DFT results

I2SSb2Se in Pmn21, no. 31, neutral S-on-Sb antisite (3-fold site), 24-atom simulation cell; PBE+D3(BJ); average outward breathing displacement of the defect's nearest neighbours 0.004 Å; largest displacement magnitude among host-lattice atoms 0.254 Å
ordered Si2.5Ge0.5C2 in I-4, no. 82, neutral missing Ge atom, 40-atom simulation cell; PBE; average outward breathing displacement of the defect's nearest neighbours -0.247 Å; largest displacement magnitude among host-lattice atoms 0.333 Å
CaPd2As2 in I4/mmm, neutral As-on-Pd antisite, 25-atom cell; r²SCAN; average outward breathing displacement of the defect's nearest neighbours 0.281 Å; largest displacement magnitude among host-lattice atoms 0.290 Å
IrNbTa2 in Fm-3m, no. 225, neutral missing Ta atom, 32-atom simulation cell; r²SCAN; average outward breathing displacement of the defect's nearest neighbours -0.018 Å; largest displacement magnitude among host-lattice atoms 0.084 Å
ordered Si0.5Ge0.5 in I-4m2, no. 119, neutral missing Ge atom (next to 2 Ge and 2 Si), 30-atom simulation cell; r²SCAN; average outward breathing displacement of the defect's nearest neighbours -0.318 Å; largest displacement magnitude among host-lattice atoms 0.456 Å
Ge7Si5 in P3m1, no. 156, neutral missing Ge atom (site 4 of 7), 48-atom simulation cell; r²SCAN; average outward breathing displacement of the defect's nearest neighbours -0.165 Å; largest displacement magnitude among host-lattice atoms 0.202 Å
CrCuOS in Pm, no. 6, neutral missing Cr atom (6-fold site), 32-atom simulation cell; PBEsol; average outward breathing displacement of the defect's nearest neighbours 0.170 Å; largest displacement magnitude among host-lattice atoms 0.415 Å
tetragonal OSn, neutral missing O atom, 32-atom simulation cell; r2SCAN+rVV10; average outward breathing displacement of the defect's nearest neighbours -0.045 Å; largest displacement magnitude among host-lattice atoms 0.046 Å
ordered Sn0.1Si0.4Ge0.5 in Cm, no. 8, neutral missing Ge atom (next to 4 Si), 30-atom simulation cell; PBEsol; average outward breathing displacement of the defect's nearest neighbours -0.621 Å; largest displacement magnitude among host-lattice atoms 2.250 Å
B5CLa in P4mm, no. 99, neutral missing La atom, 56-atom simulation cell; PBE; average outward breathing displacement of the defect's nearest neighbours -0.015 Å; largest displacement magnitude among host-lattice atoms 0.022 Å
PdPtW in Imm2, no. 44, neutral Pd-on-W antisite, -1.2% biaxial epitaxial strain on (001) (ordered-phase indexing), 27-atom simulation cell; PBEsol; average outward breathing displacement of the defect's nearest neighbours 0.021 Å; largest displacement magnitude among host-lattice atoms 0.052 Å
Al2As3Ga in P3m1, no. 156, neutral missing Ga atom, biaxially strained by +1% in the (0001) plane ({111} in cubic notation), cell of 54 atoms; PBEsol; average outward breathing displacement of the defect's nearest neighbours -0.167 Å; largest displacement magnitude among host-lattice atoms 0.306 Å